DFT results

W (space group Im-3m), Ge on W's site at the ⟨100⟩ edge dislocation, Burgers vector ⟨100⟩, line along ⟨011⟩, glide plane (011), one defect per 8.9 Å of line; DFT-PBEsol; distance between Ge and its closest neighboring atom in the bulk 2.75 Å; Lowdin charge of Ge, bulk -0.43 e
boron monoarsenide (space group F-43m), substitutional Ge on the B site at the B-core 90° Shockley partial, Burgers vector 1/6⟨112⟩, line along ⟨110⟩, glide plane (111), core structure: glide set, with the double-period reconstruction, one defect per 13.5 Å of line; DFT (r2SCAN); nearest-neighbor distance of Ge at the dislocation core, charge state +1 2.06 Å; Löwdin atomic charge of Ge at the dislocation core (defect charge state +1) 0.24 e; distance of the lowest-energy site from the dislocation core centre, charge state +1 0.7 Å; percentage excess in Voronoi volume, in the pristine core, at its preferred site in charge state +1 -6.4 %
an extra Ge atom in amorphous AlN, charge 0, mean over cells' lowest sites; DFT (r2SCAN) (remark: this method missed its lab check; a learned potential made the glass); first-neighbour distance of the Ge atom 1.93 Å